When Na3AgO in Pm-3m is calculated with DFT (LDA), the Poisson's ratio from the Hill-averaged bulk and shear moduli is 0.250, the vL (polycrystal) is 4.337 km/s, the transverse acoustic velocity vT in polycrystalline form is 2.505 km/s and the θD from elastic constants is 315.0 K.

When TiC in Fm3̄m (lattice parameters set to VC values) is calculated with DFT-PBE, the Poisson's ratio from the Hill-averaged bulk and shear moduli is 0.252, the vL (polycrystal) is 11.36 km/s, the transverse acoustic velocity vT in polycrystalline form is 6.545 km/s and the θD from elastic constants is 1041 K. When unstrained TiC (Fm-3m) is measured, the Poisson's ratio is 0.188 (298 K), the longitudinal speed of sound is 10.12 km/s (ceramic, ultrasonic pulse-echo), the transverse speed of sound is 6.1 km/s (ceramic, 96% dense, pulse-echo ultrasonic) and the Debye temperature is 860 K (calorimetric).